Simulation summary

DFT (r2SCAN) predicts that SrMn$_2$Si$_2$ (I4/mmm, tetragonal) (remark: metallic, and in good metals electrons carry most of the heat) has a bulk over shear modulus of 1.12, a longitudinal sound speed of 5.78 km/s, a transverse sound speed of 3.69 km/s, a mean sound speed of 4.06 km/s, a Debye temperature of 452 K and a minimum lattice thermal conductivity of 1.0 W/(m K).